DFT results

We ran DD-PBE0 on HSE06 geometries on interstitial Rh ($\mathrm{Rh_{i}}$) in baddeleyite-type HfO$_{2}$ (charge 0, spin 1/2, about C1 symmetry, nucleus: Rh with 5 O at 2.11 to 2.44 Å and 2 Hf at 2.46 to 2.52 Å, part of the defect and with the most spin) (remark: this charge is never the stable one) and found that its net spin within the atom's Voronoi cell is 0.788 electrons.
When interstitial Co ($\mathrm{Co_{i}}$) in Si (charge 0, spin 1/2, about D3d symmetry, nucleus: Si with 1 Co at 2.33 Å and 4 Si at 2.33 to 2.43 Å, 2.33 Å from the atom with the most spin, mean of 6 alike) is calculated with r2SCAN on HSE06 geometries (remark: not HSE06's ground state), the net spin within the atom's Voronoi cell is -0.018 electrons.
When a Mo dopant on a Si site ($\mathrm{Mo_{Si}}$) in 4H-SiC (4H polytype, charge 0, spin 1, on the quasi-cubic site of Si, about C3v symmetry, nucleus: Mo with 4 C at 2.02 to 2.07 Å, part of the defect and with the most spin) is calculated with PBEsol on HSE06 geometries, the net spin within the atom's Voronoi cell is 1.399 electrons.
We ran DD-PBE0 on HSE06 geometries on Si on Ga's site next to a vacancy of Ga in zinc-blende GaP (F-43m) (charge 0, spin 1, about Cs symmetry, nucleus: Ga with 4 P at 2.35 to 2.38 Å, 2.35 Å from the atom with the most spin, mean of 2 alike) and found that its net spin within the atom's Voronoi cell is 0.012 electrons.
We ran DD-PBE0 on HSE06 geometries on a Tc dopant on a Zr site ($\mathrm{Tc_{Zr}}$) in monoclinic ZrO$_{2}$ (charge -3, spin 1, about C1 symmetry, nucleus: Zr with 7 O at 2.05 to 2.29 Å, 3.19 Å from the atom with the most spin) (remark: this charge is never the stable one; the ground state is unsure) and found that its net spin within the atom's Voronoi cell is 0.004 electrons.
When interstitial Ru ($\mathrm{Ru_{i}}$) in α-Al$_{2}$O$_{3}$ (No. 167) (charge -1, spin 1/2, about C1 symmetry, nucleus: O with 3 Al at 1.86 to 2.01 Å and 1 Ru at 2.01 Å, 2.01 Å from the atom with the most spin) is calculated with r2SCAN on HSE06 geometries (remark: this charge is never the stable one), the net spin within the atom's Voronoi cell is 0.029 electrons.
When a Sb–Zn defect pair ($\mathrm{Sb_{Sn}}$–$\mathrm{Zn_{Sn}}$) in rutile SnO$_{2}$ (charge 0, spin 1/2, about Cs symmetry, nucleus: Sn with 6 O at 2.02 to 2.10 Å, 4.8 Å from the atom with the most spin, mean of 2 alike) is calculated with PBEsol on HSE06 geometries, the net spin within the atom's Voronoi cell is -0.001 electrons.
We ran PBEsol on HSE06 geometries on a Hf–Hf defect pair ($\mathrm{Hf_{La}}$–$\mathrm{Hf_{La}}$) in A-type La$_{2}$O$_{3}$ (charge -1, spin 1/2, about C1 symmetry, nucleus: La with 7 O at 2.29 to 2.66 Å, 6.62 Å from the atom with the most spin) (remark: this charge is never the stable one; the cell is far too small for this state) and found that its net spin within the atom's Voronoi cell is 0.006 electrons.
We ran r2SCAN on HSE06 geometries on a C–C defect pair ($\mathrm{C_{O}}$–$\mathrm{C_{O}}$) in HfZrO$_{4}$ (No. 7) (polar orthorhombic phase, Hf and Zr in alternate (001) planes, charge +1, spin 1/2, on the O site with 2 Hf and 2 Zr at a mean 2.19 Å and the O site with 2 Hf and 2 Zr at a mean 2.19 Å, about C1 symmetry, nucleus: C with 1 C at 1.30 Å, 2 Zr at 2.27 to 2.32 Å and 2 Hf at 2.52 to 2.89 Å, part of the defect, 1.3 Å from the atom with the most spin) (remark: this charge is never the stable one) and found that its net spin within the atom's Voronoi cell is 0.221 electrons.
We ran DFT-HSE06 on a Co dopant on a Hf site ($\mathrm{Co_{Hf}}$) in hafnon (HfSiO$_{4}$) (charge +1, spin 3, about C1 symmetry, nucleus: Hf with 8 O at 2.07 to 2.28 Å, 3.87 Å from the atom with the most spin) (remark: a lower, rearranged state exists; the ground state is unsure) and found that its net spin within the atom's Voronoi cell is -0.011 electrons, its spin-up minus spin-down s occupation in the atom's PAW sphere is -0.001 electrons, its p-projected spin magnetization within the atom's PAW sphere is -0.001 electrons and its atomic d spin population ρ$_{d}$ (PAW sphere) is -0.011 electrons.
We ran r2SCAN on HSE06 geometries on a Nb dopant on a Si site ($\mathrm{Nb_{Si}}$) in zinc-blende SiGe (an ordered alloy, charge -1, spin 1, about Td symmetry, nucleus: Si with 4 Ge at 2.40 Å, 6.79 Å from the atom with the most spin, mean of 12 alike, the higher in isotropic coupling's size of 2 such) and found that its net spin within the atom's Voronoi cell is 0.001 electrons.
We ran DD-PBE0 on HSE06 geometries on a La–N defect pair ($\mathrm{La_{Zr}}$–$\mathrm{N_{O}}$) in zircon-type ZrSiO$_{4}$ (charge 0, spin 1, about Cs symmetry, nucleus: Si with 3 O at 1.58 to 1.60 Å and 1 N at 1.79 Å, 1.79 Å from the atom with the most spin) (remark: the ground state is unsure) and found that its net spin within the atom's Voronoi cell is 0.002 electrons.